compound	case	functional	remark	result
MoO(CH<sub>2</sub>CHCH<sub>2</sub>)(a) → Mo(CH<sub>2</sub>CHCH<sub>2</sub>)(a) + O(a) on the Mo(111) facet	-	harmonic transition-state theory on optB88-vdW//rev-vdW-DF2	the same calculation in rev-vdW-DF2 missed its lab check on barriers	log10 of the rate constant of the forward reaction in s⁻¹ at 200 °C 6.3; log10 of the rate constant of the forward reaction in s⁻¹ at 300 °C 7.6; log10 of the rate constant of the forward reaction in s⁻¹ at 400 °C 8.5; log₁₀(k_−1/s⁻¹), reverse step, per site with θ = 1 for each reacting adsorbate, T = 300 °C 8.0
AlBrI<sub>2</sub>* dissociation to AlBrI* + I* on the (110) face of Al-terminated D0₂₃ (ZrAl3-type) ZrAl<sub>3</sub>	-	harmonic transition-state theory on optB88-vdW//rev-vdW-DF2	the same calculation in rev-vdW-DF2 missed its lab check on barriers; the saddle is mainly another motion than the bond's breaking	log10 of the rate constant of the forward reaction in s⁻¹ at 200 °C 12.1; log10 of the rate constant of the forward reaction in s⁻¹ at 300 °C 12.1; log10 of the rate constant of the forward reaction in s⁻¹ at 400 °C 12.1; log₁₀(k_−1/s⁻¹), reverse step, per site with θ = 1 for each reacting adsorbate, T = 300 °C 10.4; log10 of the probability of reaction per surface impingement from the gas at 300 °C 0.0
bond scission step c-[C(CH<sub>3</sub>)CH(SiI<sub>2</sub>)CHCHCH]* → c-[C(CH<sub>3</sub>)CH(SiI)CHCHCH]* + I* on the Sc/Si termination of ScSi(010) (lattice constants c < a < b)	-	harmonic transition-state theory on RPBE//rev-vdW-DF2	-	log10 of the rate constant of the forward reaction in s⁻¹ at 200 °C 11.2; log10 of the rate constant of the forward reaction in s⁻¹ at 300 °C 11.5; log10 of the rate constant of the forward reaction in s⁻¹ at 400 °C 11.8
reaction cyclo[C(CHC)CCHCHCH]* → cyclo[C(CH)CCHCHCH]* + C* on Al-terminated Ni2Al3(10-11)	-	harmonic transition-state theory on rev-vdW-DF2	this method missed its lab check on barriers	log10 of the rate constant of the forward reaction in s⁻¹ at 200 °C 1.0; log10 of the rate constant of the forward reaction in s⁻¹ at 300 °C 3.1; log10 of the rate constant of the forward reaction in s⁻¹ at 400 °C 4.6; log₁₀(k_−1/s⁻¹), reverse step, per site with θ = 1 for each reacting adsorbate, T = 300 °C 1.9
the reaction SiH3N(CH3)2* → N(CH3)2* + SiH3* on Si-terminated NbSi2(10-12) precovered with 13.7 Si per nm²	1.53 nm² cell	harmonic transition-state theory on r2SCAN+rVV10//rev-vdW-DF2	the same calculation in rev-vdW-DF2 missed its lab check on clean surfaces' barriers; the surface itself rearranges; the layer has a lower arrangement that the search missed	log10 of the rate constant of the forward reaction in s⁻¹ at 200 °C 6.8; log10 of the rate constant of the forward reaction in s⁻¹ at 300 °C 7.8; log10 of the rate constant of the forward reaction in s⁻¹ at 400 °C 8.5
reaction Al(CH3CH(CH2)CH3)(hfac)* → Al(CH3CH(CH2)CH3)* + hfac* on Al/Cu-terminated η2-CuAl(001) (axes b < c < a)	hfac: hexafluoroacetylacetonate	harmonic transition-state theory on r2SCAN+rVV10//rev-vdW-DF2	the same calculation in rev-vdW-DF2 missed its lab check on barriers; a lower path, on which other bonds change too, may exist; further bonds break past the saddle	log10 of the rate constant of the forward reaction in s⁻¹ at 200 °C -8.1; log10 of the rate constant of the forward reaction in s⁻¹ at 300 °C -4.2; log10 of the rate constant of the forward reaction in s⁻¹ at 400 °C -1.5; log₁₀(k_−1/s⁻¹), reverse step, per site with θ = 1 for each reacting adsorbate, T = 300 °C 8.7
reaction Ti(N(CH3)2)Cl* → TiCl* + N(CH3)2* on Si/Ti-terminated Ti5Si3(0001)	-	harmonic transition-state theory on r2SCAN+rVV10//rev-vdW-DF2	the same calculation in rev-vdW-DF2 missed its lab check on barriers; run without spin, with rev-vdW-DF2's change with spin added; the program warned about an electronic state	log10 of the rate constant of the forward reaction in s⁻¹ at 200 °C 6.2; log10 of the rate constant of the forward reaction in s⁻¹ at 300 °C 7.3; log10 of the rate constant of the forward reaction in s⁻¹ at 400 °C 8.1; log₁₀(k_−1/s⁻¹), reverse step, per site with θ = 1 for each reacting adsorbate, T = 300 °C 7.5
cyclo[CH(CH<sub>3</sub>)CH<sub>2</sub>N(CH<sub>3</sub>)<sub>2</sub>SiHO]* ring-opening to SiHN(CH<sub>2</sub>CH(CH<sub>3</sub>)(O))(CH<sub>3</sub>)<sub>2</sub>* over Ni(111)	-	harmonic transition-state theory on r2SCAN+rVV10//rev-vdW-DF2	the same calculation in rev-vdW-DF2 missed its lab check on barriers	log10 of the rate constant of the forward reaction in s⁻¹ at 200 °C -0.6; log10 of the rate constant of the forward reaction in s⁻¹ at 300 °C 1.6; log10 of the rate constant of the forward reaction in s⁻¹ at 400 °C 3.2; common logarithm of the rate constant of the back reaction in s⁻¹ at 300 °C 8.0
the reaction CH3OH* → CH3* + OH* on Rh(111) precovered with 3.0 PF3 per nm²	1.01 nm² cell	harmonic transition-state theory on r2SCAN+rVV10//rev-vdW-DF2	the same calculation in rev-vdW-DF2 missed its lab check on clean surfaces' barriers; the slab's lower magnetic state isn't used	log10 of the rate constant of the forward reaction in s⁻¹ at 200 °C -6.4; log10 of the rate constant of the forward reaction in s⁻¹ at 300 °C -3.0; log10 of the rate constant of the forward reaction in s⁻¹ at 400 °C -0.6; log₁₀(k_−1/s⁻¹), reverse step, per site with θ = 1 for each reacting adsorbate, T = 300 °C -6.5; log10(reaction probability per collision from the gas) at 300 °C, site blocking by the layer ignored -11.5
the reaction HCOOH* → COOH* + H* on Ru(10-15) precovered with 1.2 chd per nm²	1.69 nm² cell, chd: 1,3-cyclohexadiene	harmonic transition-state theory on RPBE//rev-vdW-DF2	the saddle is mainly another motion than the bond's breaking	log10 of the rate constant of the forward reaction in s⁻¹ at 200 °C 12.7; log10 of the rate constant of the forward reaction in s⁻¹ at 300 °C 12.8; log10 of the rate constant of the forward reaction in s⁻¹ at 400 °C 12.9; log₁₀(k_−1/s⁻¹), reverse step, per site with θ = 1 for each reacting adsorbate, T = 300 °C 5.2
the reaction Mo(CH3NCH2)(N(CH3)2)3* → Mo(N(CH3)2)3* + CH3NCH2* on Si-terminated Mo5Si3(110)	-	harmonic transition-state theory on r2SCAN+rVV10//rev-vdW-DF2	the same calculation in rev-vdW-DF2 missed its lab check on barriers; further bonds break past the saddle	log10 of the rate constant of the forward reaction in s⁻¹ at 200 °C -0.1; log10 of the rate constant of the forward reaction in s⁻¹ at 300 °C 2.2; log10 of the rate constant of the forward reaction in s⁻¹ at 400 °C 3.8; log₁₀(k_−1/s⁻¹), reverse step, per site with θ = 1 for each reacting adsorbate, T = 300 °C -11.1
H transfer to the surface (SiH<sub>3</sub>Cl* → SiH<sub>2</sub>Cl* + H*) on the Si-terminated (112) slab of tetragonal WSi<sub>2</sub> with a preadsorbed F layer of 16.9 atoms nm⁻²	1.24 nm² cell	harmonic transition-state theory on RPBE//rev-vdW-DF2	the surface itself rearranges; the layer has a lower arrangement that the search missed; the barrier may be too high, as the path starts above the reactants' lowest state; the layer rearranges into a higher form than its reference, and a lower one may exist; may include a further rebuilding of the surface; the reactant is unbound in this method, so this means little	log10 of the rate constant of the forward reaction in s⁻¹ at 200 °C -23.3; log10 of the rate constant of the forward reaction in s⁻¹ at 300 °C -17.3; log10 of the rate constant of the forward reaction in s⁻¹ at 400 °C -13.1
the reaction SiClF* → SiCl* + F* on Si-terminated HfSi(210) (axes b < c < a)	-	harmonic transition-state theory on r2SCAN+rVV10//rev-vdW-DF2	the same calculation in rev-vdW-DF2 missed its lab check on barriers	log10 of the rate constant of the forward reaction in s⁻¹ at 200 °C 6.7; log10 of the rate constant of the forward reaction in s⁻¹ at 300 °C 7.8; log10 of the rate constant of the forward reaction in s⁻¹ at 400 °C 8.6; log₁₀(k_−1/s⁻¹), reverse step, per site with θ = 1 for each reacting adsorbate, T = 300 °C 6.6
surface reaction SiH<sub>3</sub>Cl(ads) → SiH<sub>3</sub>(ads) + Cl(ads) on Co/Si-terminated CoSi(100) initially covered with CH<sub>2</sub>CHCH<sub>2</sub> at 3.4 per nm²	1.17 nm² cell	harmonic transition-state theory on r2SCAN+rVV10//rev-vdW-DF2	the same calculation in rev-vdW-DF2 missed its lab check on clean surfaces' barriers; the layer rearranges into a higher form than its reference, and a lower one may exist; it may split as it lands; the slab's lower magnetic state isn't used	log10 of the rate constant of the forward reaction in s⁻¹ at 200 °C 4.3; log10 of the rate constant of the forward reaction in s⁻¹ at 300 °C 5.7; log10 of the rate constant of the forward reaction in s⁻¹ at 400 °C 6.7
reaction Al(CH3CH(CH2)CH3)3* → Al(CH3CH(CH2)CH3)2* + CH3CH(CH2)CH3* on Al-terminated RuAl(100) precovered with 1.9 (EtCp) per nm²	1.61 nm² cell	harmonic transition-state theory on optB88-vdW//rev-vdW-DF2	the same calculation in rev-vdW-DF2 missed its lab check on clean surfaces' barriers; the layer rearranges into a lower form than its reference; counts from the reactant's rearranged layer; the top may be too high, as its layer is in a higher form than the reactant's; the search may have missed a lower arrangement of the layer; may be too fast, as any rise to the separated fragments isn't counted	log10 of the rate constant of the forward reaction in s⁻¹ at 200 °C 4.3; log10 of the rate constant of the forward reaction in s⁻¹ at 300 °C 5.6; log10 of the rate constant of the forward reaction in s⁻¹ at 400 °C 6.4
Hf(NH<sub>2</sub>)(HF)F<sub>2</sub>* fragmentation step giving Hf(NH<sub>2</sub>)F<sub>2</sub>* + HF* on a HfN(100) slab with an Hf/N mixed termination	-	harmonic transition-state theory on r2SCAN+rVV10//rev-vdW-DF2	the same calculation in rev-vdW-DF2 missed its lab check on barriers; freeing the products takes more than this barrier; a reactant or product has no intact minimum	log10 of the rate constant of the forward reaction in s⁻¹ at 200 °C 12.1; log10 of the rate constant of the forward reaction in s⁻¹ at 300 °C 12.2; log10 of the rate constant of the forward reaction in s⁻¹ at 400 °C 12.3